Q: What does r²SCAN+rVV10 give for one H2O molecule in Si44N62H26 supercell representing amorphous SiN:H with 20 at% H (energetically preferred site in one glass model, centered 2.06 Å from the nearest atom of the unperturbed network, closest approach H–H at 1.69 Å) (remark: not checked against measurements; the glass is a bond-switching model; for the intact gas, which may also react with the glass)?
A: The ΔE_sol (free gas → dissolved state, negative if exothermic) is -0.69 eV and the ZPE correction to the solution energy is 0.10 eV.

Task: estimate the PBEsol ΔSCF on r²SCAN+rVV10 geometries result for a C atom (bonded to O and 2 C, and to 2 W of the surface) of intact adsorbed acetylacetone (enol) on bare W(110) surface (surface coverage 0.88 nm⁻²) (remark: not checked against measurements).
Answer: core-level C 1s binding-energy shift (relative to C bonded to O and 2 C in gaseous Hacac, 1.31, 1.38 and 1.49 Å from its heavy neighbours, after adding the adsorbate-free surface's work function) -1.54 eV

Q: What does ωB97X-D3(BJ) give for the transition state for SiCl3(CH2CH2CH3) + SiH(OSiH3)3 → Si(OSiH3)3(SiCl2(CH2CH2CH3)) + HCl in the gas phase (singlet path; second reactant: a molecular model of a hydride; surface modeled: silica)?
A: The r_H–Cl (forming bond) is 1.75 angstrom and the H–Cl Mayer bond order (forming bond) is 0.29.

Q: What does PBEsol give for Si-doped monoclinic ZrO2 (P21/c) with 6.25% of cation sites substituted (-2% biaxial strain relative to the polar phase's (111) plane, lowest-energy orientation for this phase, one Zr30Si2O64 SQS cell) (remark: not checked against measurements; the monoclinic phase is strongly distorted)?
A: The smallest of the three pseudocubic lattice parameters is 5.036 angstrom, the intermediate pseudocubic lattice constant is 5.162 angstrom and the largest of the three pseudocubic cell lengths is 5.349 angstrom.

Q: What does r²SCAN+rVV10 give for the etch step (*O)Si(CH3)3 + HF(g) + H2O(g) → *OH + H2O(g) + SiF(CH3)3(g) (HF breaking the last Si-O back bond, with H2O as the proton's relay) on α-cristobalite SiO2(101) with 2.4 OSiMe3 and 2.4 OH per nm² (1.63 nm² cell)?
A: The lower limit of the imaginary vibrational frequency at the transition state is 233 1/cm.

Q: What does PBEsol on HSE06 geometries give for a nearest-neighbor V_O–Cl_O pair in monoclinic ZrO2 (charge -2, spin 1/2, on the O site with 4 Zr at a mean 2.21 Å and the O site with 3 Zr at a mean 2.09 Å, about C1 symmetry, nucleus: Zr with 6 O at 2.10 to 2.30 Å, with the most spin)?
A: The atomic spin population (Voronoi partitioning) is 0.173 electrons.

Task: estimate the LC-ωPBE result for a C dangling bond back-bonded to three Si atoms near the interface of SiO2 on the polar (0001) and (000-1) faces of 4H-SiC (0.8 Å into the 4H-SiC from interface 2, the C face, (000-1), of 4H-SiC against SiO2, total charge 0, reaction: C• + H2O → C-OH + H) (remark: one path at one site in one model; not checked against measurements).
Answer: forward barrier height 2.65 eV, reverse energy barrier 1.11 eV and ΔE = E_final − E_initial 1.53 eV

Task: estimate the DD-PBE0 result for V_O defect in amorphous In-Ga oxide, In/Ga = 3/1 (number of atoms: 180, sample index: 6, Fermi level: CBM, reference: ½O2) (remark: a learned potential made the glass; not checked against measurements).
Answer: min. E_f over sites (charge state +2) 2.14 eV and min. E_f over sites (charge state 0) 2.21 eV